DFT results

Ti<sub>2</sub>ZrPb<sub>3</sub>O<sub>9</sub> [Pmm2, orthorhombic], -4.5% (010) biaxial strain
functional: PET-OMat-S+D3(BJ) (machine-learned potential)
volume: 12.8 Å³ per atom

MgPb<sub>3</sub>Se<sub>4</sub> [R-3m, rhombohedral]
functional: PET-MAD-S 1.6 (machine-learned potential)
K<sub>0</sub>: 51 GPa

TaHfCo<sub>4</sub>Ge<sub>4</sub> [Cmmm, orthorhombic]
functional: MACE-MPA-0 (machine-learned potential)
K<sub>0</sub>: 192 GPa

AgLi<sub>2</sub> [R3m, rhombohedral]
functional: PET-OMAD-S (machine-learned potential)
E<sub>form</sub>: -0.09 eV per atom

chalcopyrite AlCuTe<sub>2</sub>
functional: DFT-PBEsol
calculated band gap: 1.11 eV
experiment: band gap 2.06 eV (approximate)

PdFe [R-3m, rhombohedral], ↑↓↑↓ spin stacking of (0001) planes
functional: DFT-PBEsol
volume: 13.2 Å³ per atom

AlB3N4 [Imm2], at 2 GPa
functional: PBE+D3(BJ)
length of lattice vector a: 2.631 angstrom
lattice parameter b: 12.58 angstrom
lattice parameter c: 4.697 angstrom
ρ: 2.466 g/cm^3
average nearest-neighbor distance: 1.496 angstrom
smallest first-neighbour distance of aluminum: 1.658 angstrom

TaSiC<sub>2</sub> [R3m, rhombohedral]
functional: RPBE
volume: 12.6 Å³ per atom

ordered Hf<sub>0.25</sub>Zr<sub>0.25</sub>Ti<sub>0.5</sub>S<sub>2</sub> [Cmm2, orthorhombic]
functional: SevenNet-0+D3(BJ) (machine-learned potential)
remark: without LO-TO splitting
highest Γ-point phonon frequency: 416 1/cm

Al<sub>6</sub>Cu<sub>2</sub>Co [I4/mmm, tetragonal], at p = 3 GPa
functional: PW91
volume: 15.5 Å³ per atom

AlGa<sub>2</sub>As<sub>3</sub> [Imm2, orthorhombic], +0.8% strain applied along the [010] axis
functional: DFT-PBEsol
energy difference ΔE with respect to the unstrained lattice: 0.486 meV per atom
σ<sub>uniaxial</sub> (tensile > 0): 0.864 GPa

HfGe<sub>2</sub>SiO<sub>8</sub> [P3m1, trigonal]
functional: MACE-MPA-0+D3(BJ) (machine-learned potential)
volume: 22.3 Å³ per atom